Calculated properties

Calculations on a pair of neutral Cs and Hg atoms in vacuum (lowest electronic state found, classical scattering by the repulsive part of the potential, by centre-of-mass energy) with scalar-relativistic ωB97M-V (remark: not checked against measurements) yield a transport cross-section σ_tr at E = 100 eV of 6.14 Å², a transport cross-section σ_tr at E = 300 eV of 4.00 Å², a transport cross-section σ_tr at E = 1000 eV of 2.34 Å² and a transport cross-section σ_tr at E = 3000 eV of 1.30 Å².